| compound | space group | system | method | remark | result | observed |
|---|---|---|---|---|---|---|
| manganese diantimonide | I4/mcm, #140 | - | HSE06 | - | energy of formation -0.01 eV/atom | - |
| zinc-blende beryllium sulfide | F-43m, #216 | -1.5% equibiaxial strain in (111) | GW (G0W0@r2SCAN) | - | calculated band gap 4.58 eV | unstrained BeS (F-43m): band gap 5.5 eV |
| Nb2WCN2 | Amm2, #38 | - | PET-OMat-S (machine-learned potential) | without LO-TO splitting | top optical phonon 635 cm-1 | - |
| V<sub>2</sub>Rh<sub>3</sub>Ir<sub>3</sub> | P-6m2, #187 | - | PBEsol | - | density of states within about 0.2 eV of the Fermi level 0.490 states/eV per atom; shear modulus (Hill average) 179.5 GPa; Young's modulus (Hill average) 454.0 GPa; elastic constant C11 587.7 GPa; elastic constant C12 193.5 GPa; elastic constant C13 176.4 GPa | - |
| K2Li2TiS4 | C222 | - | HSE06 | doubtful | mean electron mass 1.58 m_e | - |
| InGaB2As3Sb | Cm | - | r²SCAN | - | lattice constant a 12.73 Å; lattice constant b 3.789 Å; lattice constant c 6.811 Å; density 5.658 g/cm³; mean distance to the nearest neighbour 2.227 Å; β of the conventional cell 99.05 ° | - |
| NaAlS2 | R-3m | - | PET-MAD-S 1.6 (machine-learned potential) | without LO-TO splitting | top optical phonon 448 cm-1 | - |
| half-Heusler titanium cobalt antimonide | - | - | r²SCAN | - | calculated smallest direct gap 1.911 eV | - |